Calculated properties

According to HSE06 on r²SCAN geometries, an O atom (bonded to 2 In and 1 Ga; 2.75 Å from the defect) at interstitial H (charge +1; as a hydroxyl; nearest metals Zn at 2.4 Å, In at 2.6 Å, In at 2.7 Å, Ga at 2.9 Å and In at 3.4 Å) in low-density amorphous structure of InGaZnO4 at 5.53 grams per cubic centimetre (remark: such values missed their lab check; a learned potential made the glass; includes a lasting rearrangement of the glass) has a ¹⁷O quadrupole coupling constant (C_Q) of 4.85 MHz.